Compound  Symmetry  Functional  Result
orthorhombic Rh₆Zn₅Al  Cmmm  r2SCAN meta-GGA  single-crystal elastic constant C44 115 GPa; single-crystal elastic constant C55 115 GPa; single-crystal elastic constant C66 64.7 GPa
orthorhombic PtGe  -  r2SCAN meta-GGA  single-crystal elastic constant C11 236 GPa; single-crystal elastic constant C12 135 GPa; single-crystal elastic constant C13 121 GPa; single-crystal elastic constant C22 225 GPa; single-crystal elastic constant C23 121 GPa; single-crystal elastic constant C33 229 GPa
monoclinic GeAsTe₃  P2₁/m  r2SCAN+rVV10  single-crystal elastic constant C46 3.2 GPa
orthorhombic ordered Mg₀.₅Zn₀.₅Se  Pmn2₁  r2SCAN+rVV10  single-crystal elastic constant C11 94.6 GPa; single-crystal elastic constant C12 30.7 GPa; single-crystal elastic constant C13 48.2 GPa; single-crystal elastic constant C22 94.4 GPa; single-crystal elastic constant C23 51.3 GPa; single-crystal elastic constant C33 76.0 GPa
orthorhombic NaCu₂O₂  Pnma  r2SCAN meta-GGA  single-crystal elastic constant C11 143 GPa; single-crystal elastic constant C12 55.1 GPa; single-crystal elastic constant C13 47.4 GPa; single-crystal elastic constant C22 216 GPa; single-crystal elastic constant C23 36.0 GPa; single-crystal elastic constant C33 81.2 GPa
monoclinic Y₄AsPSe₂  P2/m  r2SCAN meta-GGA  single-crystal elastic constant C46 21.5 GPa
monoclinic Sr₃Ag₂Au₄  C2/m  r2SCAN meta-GGA  single-crystal elastic constant C11 70.8 GPa; single-crystal elastic constant C12 55.4 GPa; single-crystal elastic constant C13 34.6 GPa; single-crystal elastic constant C22 102 GPa; single-crystal elastic constant C23 48.8 GPa; single-crystal elastic constant C33 77.8 GPa
triclinic TbCuW₂O₈  P1̄  r2SCAN meta-GGA  single-crystal elastic constant C24 7.7 GPa; single-crystal elastic constant C25 11.0 GPa; single-crystal elastic constant C26 -3.3 GPa; single-crystal elastic constant C34 -7.1 GPa; single-crystal elastic constant C35 5.4 GPa; single-crystal elastic constant C36 6.6 GPa
SrCa5Se6  C2/m  r2SCAN+rVV10  single-crystal elastic constant C46 10.7 GPa
monoclinic Ca₂MoO₅  C2  r2SCAN meta-GGA  single-crystal elastic constant C46 -1.6 GPa
tetragonal CaZrNi₂  P4/mmm  r2SCAN meta-GGA  single-crystal elastic constant C11 145 GPa; single-crystal elastic constant C12 62.7 GPa; single-crystal elastic constant C13 40.3 GPa; single-crystal elastic constant C33 141 GPa; single-crystal elastic constant C44 26.4 GPa; single-crystal elastic constant C66 44.9 GPa
monoclinic Sr₃Au₄In₂  C2/m  r2SCAN meta-GGA  single-crystal elastic constant C44 20.8 GPa; single-crystal elastic constant C55 22.3 GPa; single-crystal elastic constant C66 19.9 GPa; single-crystal elastic constant C15 -4.1 GPa; single-crystal elastic constant C25 -9.9 GPa; single-crystal elastic constant C35 -6.9 GPa
CaCoOS  P63mc  r2SCAN meta-GGA  single-crystal elastic constant C11 140 GPa; single-crystal elastic constant C12 59.1 GPa; single-crystal elastic constant C13 54.2 GPa; single-crystal elastic constant C33 100 GPa; single-crystal elastic constant C44 38.8 GPa
orthorhombic CaNi₆Zn₆  Immm  r2SCAN meta-GGA  single-crystal elastic constant C11 214 GPa; single-crystal elastic constant C12 82.3 GPa; single-crystal elastic constant C13 91.0 GPa; single-crystal elastic constant C22 250 GPa; single-crystal elastic constant C23 68.6 GPa; single-crystal elastic constant C33 230 GPa
monoclinic Cr(SeO₃)₂  P2₁/c  r2SCAN+U  single-crystal elastic constant C11 138 GPa; single-crystal elastic constant C12 28.2 GPa; single-crystal elastic constant C13 18.6 GPa; single-crystal elastic constant C22 33.4 GPa; single-crystal elastic constant C23 27.0 GPa; single-crystal elastic constant C33 53.7 GPa
triclinic C₂H₆K₃O₈P  P1̄  r2SCAN+rVV10  single-crystal elastic constant C11 47.7 GPa; single-crystal elastic constant C12 17.0 GPa; single-crystal elastic constant C13 24.8 GPa; single-crystal elastic constant C22 54.8 GPa; single-crystal elastic constant C23 19.1 GPa; single-crystal elastic constant C33 64.1 GPa